According to PBEsol, CuGaC4N4 in P-43m has an average volume per atom of 19.5 A^3/atom.
At the r2SCAN level, ZrCo2P2 in P-3m1 (+3% uniaxial strain along [11-20]) shows an average volume per atom of 14.1 A^3/atom.
According to HSE06, GaCu3 in Pm-3m has an average volume per atom of 12.6 A^3/atom.
At the PET-OMAD-S (machine-learned potential) level, Nb5Si in Cmmm shows an average volume per atom of 16.8 A^3/atom.
At the PBEsol level, ordered In0.2Ga0.4Al0.4As in I-4m2 shows an average volume per atom of 23.8 A^3/atom.
At the PET-MAD-S 1.6 (machine-learned potential) level, MgZrPd2 in I4/mmm shows an average volume per atom of 17.3 A^3/atom.
At the r2SCAN level, Cs2MoBr5 in P4/mmm (remark: not the ground state) shows an average volume per atom of 39.9 A^3/atom.
According to PBEsol, TaTi2SiC4 in P3m1 (-2.4% uniaxial strain along [0001]) has an average volume per atom of 12.4 A^3/atom.